## LiNO3 [R-3c], (0001) surface, half a layer of Li termination above NO3
DFT-r2SCAN results
out-of-plane displacement of outer lithium atoms (positive away from the slab centre): -0.73 Å

## Cu3Au-type MnNi3, (110) surface, half a layer of Ni termination above MnNi
DFT-r2SCAN results
out-of-plane displacement of outer nickel atoms (positive away from the slab centre): -0.14 Å

## RhAu2Zn3 [P4/mmm], (101) surface, Zn termination above Au
DFT-r2SCAN results
out-of-plane displacement of outer zinc atoms (positive away from the slab centre): -0.56 Å

## BaNd2NiO5 [Immm], (011) surface, half a layer of Ba termination above O
r2SCAN+U results
out-of-plane displacement of outer barium atoms (positive away from the slab centre): -0.34 Å